Computed values

DFT (r2SCAN) predicts that Ag9BS6 (space group P1) has an average atomic basin volume of silver from Bader analysis of 18.7 Å^3, an average atomic basin volume of boron from Bader analysis of 3.9 Å^3 and an average atomic basin volume of sulfur from Bader analysis of 21.3 Å^3. DFT (r2SCAN) gives tetragonal Ca2Ir3PdSn4 (space group P-4m2, no. 115) a minimum Ir–Sn interatomic distance of 2.59 Å, a minimum Pd–Sn interatomic distance of 2.64 Å and a minimum Ca–Sn interatomic distance of 3.41 Å. DFT (r2SCAN) predicts that orthorhombic CrMnAs2 (space group Pmma, no. 51) has a net magnetic moment μ of 1.7 μ_B/atom. DFT (r2SCAN) gives the 119Sn Mössbauer spectrum of Li2NpSnCl8 (space group P-1) a Sn isomer shift relative to CaSnO3 or SnO2 of 4.33 mm/s, a quadrupolar splitting for Sn of 0.83 mm/s, a Sn-site Vzz of -9.21 ×10²¹ V/m² and a Sn-site field-gradient asymmetry parameter of 0.75. r²SCAN+rVV10 predicts that C7H13Cl2Mo2NO6 (space group P-1) has a conduction-band effective mass of 24.00 m_0. DFT (r2SCAN) predicts that Ra2GdAg5S6 (space group C2/m) has a mean Gd spin magnetic moment including the spin polarization it induces of 7 μB. r²SCAN+U predicts that monoclinic Tl2CeInCl6 (space group P21/c, no. 14) has a formation enthalpy of -1.7 eV atom⁻¹. hybrid DFT (HSE06) gives orthorhombic ZrSe2Cl12 (space group Fdd2, no. 43) a calculated VBM–CBM gap of 4.1 eV. r²SCAN+rVV10 gives monoclinic TiTe5 (space group Cm, no. 8) a stiffness matrix element C44 of 11.5 GPa, a stiffness matrix element C55 of 4.5 GPa, a stiffness matrix element C66 of 32.9 GPa, a stiffness matrix element C15 of 0.4 GPa, a stiffness matrix element C25 of -0.7 GPa and a stiffness matrix element C35 of 0.9 GPa. r²SCAN+rVV10 predicts that monoclinic Sr3Zn2Sb4 (space group C2/m, no. 12) has a G of 24.5 GPa, a Young's modulus of 61.5 GPa, a Poisson coefficient of 0.26, a volumetric mass density of 5.49 g/cm3, a bulk modulus B of 41.4 GPa and a universal anisotropy factor AU of 0.42. DFT (r2SCAN) predicts that orthorhombic Ti4PtN2 (space group Cmcm, no. 63) has a ratio of absorption cross-section to particle volume for a small sphere suspended in water at wavelengths of 400 to 700 nm of 16 μm²/μm³ and a ratio of absorption cross-section to particle volume for a small sphere suspended in water at wavelengths of 700 to 1350 nm of 4.5 μm²/μm³. DFT (r2SCAN) gives Ag2HfAs2O6 (space group C2/m) a calculated lowest direct bandgap including spin-orbit interaction of 3.06 eV. DFT (r2SCAN) gives tetragonal ZrRuSn (space group P4/nmm, no. 129) an average QTAIM charge of Zr of 1.52 e, an average QTAIM charge of Ru of -1.06 e and an average QTAIM charge of Sn of -0.46 e. DFT (r2SCAN) predicts that orthorhombic Y2Pd2Sn (space group Cmmm, no. 65) has a colour parameter L* of 75, an a* value of 3, a b* (CIELAB color) of 0.00 and a metric chroma C*ab of 3. DFT (r2SCAN) gives Ir2VTe6 (space group C2/m) a bulk modulus of 73 GPa. r²SCAN+U shifted to the HSE06 gap predicts that orthorhombic Ba2BiCoO5 (space group Cmc21, no. 36) has a long-wavelength index of refraction of 2.13, a clamped-ion dielectric permittivity ε(∞) of 4.53, an index of refraction n for 589 nm light of 2.27, an optical birefringence (λ → ∞) of 0.055, a Δn at 589 nm of 0.073 and a direct optical absorption onset E_onset at 1 μm⁻¹ of 2.61 eV.